Calculated properties

Crystal  Space group  Method  Remark  Result
GaGe₃Y₅  #8  MACE-MPA-0 (machine-learned potential)  -  GH 45.79 GPa; polycrystalline Young's modulus (Hill) 111.6 GPa; ω_max(Γ) of the simulation cell 187.4 1/cm; E_mix (ref. Y₅Ga₄ and Y₅Ge₄, both C2/m) -21.88 meV/atom; isotropic Poisson ratio (VRH) 0.219; longitudinal sound velocity vl (polycrystalline) 4.769 km/s
Mg₂NiRhSb₂  #72  MACE-MPA-0 (machine-learned potential)  -  GH 22.68 GPa; polycrystalline Young's modulus (Hill) 61.20 GPa; isotropic Poisson ratio (VRH) 0.349; longitudinal sound velocity vl (polycrystalline) 3.891 km/s; polycrystalline transverse sound velocity 1.872 km/s; Debye temperature (elastic) 233.2 K
Al₅As₄Ga₃P₄  #8  PET-OMAD-S (machine-learned potential)  -  GH 33.80 GPa; polycrystalline Young's modulus (Hill) 86.68 GPa; ω_max(Γ) of the simulation cell 414.3 1/cm; E_mix (ref. Ga₂PAs and Al₂PAs, both P21/m) -8.289 meV/atom; isotropic Poisson ratio (VRH) 0.282; hardness (Vickers, empirical estimate) 5.103 GPa
GaVO4  Cmcm  CHGNet 0.3.0 (machine-learned potential)  -  GH 27.49 GPa; polycrystalline Young's modulus (Hill) 72.82 GPa; isotropic Poisson ratio (VRH) 0.325; longitudinal sound velocity vl (polycrystalline) 5.009 km/s; polycrystalline transverse sound velocity 2.553 km/s; Debye temperature (elastic) 370.8 K
H₆HfK₂  #189  SevenNet-l3i5 (machine-learned potential)  -  GH 19.22 GPa; polycrystalline Young's modulus (Hill) 47.20 GPa; C11 55.54 GPa; C12 20.80 GPa; C13 5.22 GPa; C33 88.05 GPa
LaMn6Sn4Ge2  P6/mmm  DFT-r2SCAN  doubtful  GH 44.33 GPa; polycrystalline Young's modulus (Hill) 105.1 GPa; C11 97.99 GPa; C12 18.61 GPa; C13 30.09 GPa; C33 165.6 GPa
ZrTi3Au4In8  I4/mmm  SevenNet-0 (machine-learned potential)  -  GH 12.89 GPa; polycrystalline Young's modulus (Hill) 36.89 GPa; ω_max(Γ) of the simulation cell 180.2 1/cm; E_mix (ref. TiAuIn₂ and ZrAuIn₂, both P4/mmm) 1.001 meV/atom; isotropic Poisson ratio (VRH) 0.431; longitudinal sound velocity vl (polycrystalline) 3.267 km/s
As₂In₃P  #36  PET-OMat-S+D3(BJ) (machine-learned potential)  -  GH 26.85 GPa; polycrystalline Young's modulus (Hill) 69.38 GPa; ω_max(Γ) of the simulation cell 314.5 1/cm; E_mix (ref. InP and InAs, both P63mc) 2.346 meV/atom; isotropic Poisson ratio (VRH) 0.292; hardness (Vickers, empirical estimate) 4.055 GPa
FeGaMnV  #216  PET-OMat-S (machine-learned potential)  -  GH 94.40 GPa; polycrystalline Young's modulus (Hill) 243.4 GPa; C11 281.8 GPa; C12 147.9 GPa; C44 118.8 GPa; isotropic Poisson ratio (VRH) 0.289
AgCoHf₄  #123  MACE-MPA-0 (machine-learned potential)  -  GH 47.57 GPa; polycrystalline Young's modulus (Hill) 125.4 GPa; C11 200.2 GPa; C12 62.58 GPa; C13 96.08 GPa; C33 132.3 GPa
Al₃IrLa  #107  MACE-MPA-0 (machine-learned potential)  -  GH 34.59 GPa; polycrystalline Young's modulus (Hill) 91.15 GPa; C11 119.9 GPa; C12 45.10 GPa; C13 72.91 GPa; C33 147.0 GPa
AsGeSe  #12  rVV10  -  GH 14.00 GPa; polycrystalline Young's modulus (Hill) 35.68 GPa; isotropic Poisson ratio (VRH) 0.274
SrMg4Ag2  P42/mnm  PET-MAD-S 1.6 (machine-learned potential)  -  GH 21.29 GPa; polycrystalline Young's modulus (Hill) 54.79 GPa; C11 59.14 GPa; C12 30.66 GPa; C13 35.03 GPa; C33 68.07 GPa
NiSr₃  #182  DFT-r2SCAN  -  GH 11.31 GPa; polycrystalline Young's modulus (Hill) 28.17 GPa; C11 32.70 GPa; C12 11.07 GPa; C13 9.98 GPa; C33 38.72 GPa
PPdSr  #38  MACE-MPA-0 (machine-learned potential)  -  GH 34.57 GPa; polycrystalline Young's modulus (Hill) 90.01 GPa; ω_max(Γ) of the simulation cell 265.6 1/cm; isotropic Poisson ratio (VRH) 0.302; longitudinal sound velocity vl (polycrystalline) 4.660 km/s; polycrystalline transverse sound velocity 2.483 km/s
Hf₄InN  #10  DFT-PBEsol  -  GH 64.94 GPa; polycrystalline Young's modulus (Hill) 168.5 GPa; isotropic Poisson ratio (VRH) 0.297
B₃Ba₃LiN₆Sr  #166  PET-OMAD-S (machine-learned potential)  -  GH 35.56 GPa; polycrystalline Young's modulus (Hill) 90.83 GPa; ω_max(Γ) of the simulation cell 1634 1/cm; isotropic Poisson ratio (VRH) 0.277; longitudinal sound velocity vl (polycrystalline) 5.029 km/s; polycrystalline transverse sound velocity 2.792 km/s
Mg3HfMn2N6  C2/m  DFT-PBEsol  not the ground state  GH 148.6 GPa; polycrystalline Young's modulus (Hill) 359.8 GPa; ω_max(Γ) of the simulation cell 710.3 1/cm; largest on-site spin moment 2.719 Bohr magnetons; isotropic Poisson ratio (VRH) 0.211; longitudinal sound velocity vl (polycrystalline) 7.982 km/s
Cd4SnGe3As8  C2  PET-MAD-S 1.6 (machine-learned potential)  -  GH 27.49 GPa; polycrystalline Young's modulus (Hill) 71.40 GPa; ω_max(Γ) of the simulation cell 256.7 1/cm; E_mix (ref. CdSnAs₂ and CdGeAs₂, both I4̄2d) 5.569 meV/atom; isotropic Poisson ratio (VRH) 0.298; longitudinal sound velocity vl (polycrystalline) 4.163 km/s
Co₇Rh₃  #38  SevenNet-l3i5 (machine-learned potential)  -  GH 69.78 GPa; polycrystalline Young's modulus (Hill) 186.1 GPa; isotropic Poisson ratio (VRH) 0.334; longitudinal sound velocity vl (polycrystalline) 5.275 km/s; polycrystalline transverse sound velocity 2.636 km/s; Debye temperature (elastic) 385.4 K
Al₄GaN₅  #71  PET-OMAD-S (machine-learned potential)  -  GH 194.6 GPa; polycrystalline Young's modulus (Hill) 466.4 GPa; isotropic Poisson ratio (VRH) 0.198; longitudinal sound velocity vl (polycrystalline) 10.35 km/s; polycrystalline transverse sound velocity 6.351 km/s; Debye temperature (elastic) 1022 K
MgCdSe2  Cm  MACE-MPA-0 (machine-learned potential)  -  GH 15.43 GPa; polycrystalline Young's modulus (Hill) 41.28 GPa; isotropic Poisson ratio (VRH) 0.338; longitudinal sound velocity vl (polycrystalline) 3.840 km/s; polycrystalline transverse sound velocity 1.900 km/s; Debye temperature (elastic) 207.6 K
FeSc₄Zn₃  #123  MACE-MPA-0 (machine-learned potential)  -  GH 41.60 GPa; polycrystalline Young's modulus (Hill) 104.6 GPa; C11 117.9 GPa; C12 43.86 GPa; C13 56.02 GPa; C33 100.1 GPa
Li₂Se₃Si  #36  DFT-PBEsol  -  GH 11.99 GPa; polycrystalline Young's modulus (Hill) 31.97 GPa; ω_max(Γ) of the simulation cell 466.3 1/cm; isotropic Poisson ratio (VRH) 0.334; longitudinal sound velocity vl (polycrystalline) 3.754 km/s; polycrystalline transverse sound velocity 1.876 km/s